[PBEsol] ordered NbAs₀.₂₅P₀.₇₅ (Pmm2), Zr substituting for Nb (Zr_Nb) (site 3 of 4), -2% equibiaxial strain parallel to (001), a {001} plane of the underlying tetragonal lattice, Zr doping level 12.5%: density of states within about 0.4 eV of the Fermi energy = 0.435 states/eV per atom
[optB88-vdW] HfTi₂N₃ (P-3m1), vanadium substituting for Ti, on 1 of 8 sublattice sites: density of states within about 0.4 eV of the Fermi energy = 0.380 states/eV per atom, spin polarization around the Fermi energy = 1.76 %, net spin magnetic moment per cell = 0.432 μ_B, largest local spin magnetic moment μ_spin = 0.561 μ_B
[r2SCAN] PtNiCuAl₃ (R3m), Zn substituting for Al (Zn_Al) (next to 3 Al, 3 Cu, 3 Ni and 1 Pt), on 1 of 12 sublattice sites: density of states within about 0.4 eV of the Fermi energy = 0.486 states/eV per atom
[LDA] Si5C3 (Pm), As substituting for Si (site 4 of 5), 1 in 20: density of states within about 0.4 eV of the Fermi energy = 0.166 states/eV per atom
[PBEsol] MnRh2Ti (Fm-3m), neutral Rh vacancy, 32-atom cell: density of states within about 0.4 eV of the Fermi energy = 0.523 states/eV per atom, spin polarization around the Fermi energy = 9.78 %, net spin magnetic moment per cell = 36.34 μ_B, largest local spin magnetic moment μ_spin = 3.650 μ_B
[vdW-DF-cx] W2B (I4/mcm): density of states within about 0.4 eV of the Fermi energy = 0.540 states/eV per atom
[r2SCAN] TiTaCN (R3m), neutral N vacancy, 28-atom cell: density of states within about 0.4 eV of the Fermi energy = 0.352 states/eV per atom
[PBE] WTe₂ (Pmn2₁), Sb substituting for Te (Sb_Te) (site 4 of 4), dopant: Sb, 12.5%: density of states within about 0.4 eV of the Fermi energy = 0.296 states/eV per atom